PET-OMAD-S (machine-learned potential) run on trigonal Hg2Zn2SeTe3 (space group P3m1) finished: shear modulus (Hill average) = 16.88 GPa, Young's modulus (Hill average) = 45.10 GPa, elastic constant C11 = 68.67 GPa, elastic constant C12 = 38.74 GPa, elastic constant C13 = 27.04 GPa, elastic constant C33 = 90.47 GPa
MACE-MPA-0 (machine-learned potential) run on monoclinic La6PSb5 (space group C2/m) finished: shear modulus (Hill average) = 31.67 GPa, Young's modulus (Hill average) = 78.78 GPa, Poisson's ratio (Hill average) = 0.244, longitudinal speed of sound in a polycrystal = 3.945 km/s, transverse speed of sound in a polycrystal = 2.296 km/s, elastic Debye temperature = 234.2 K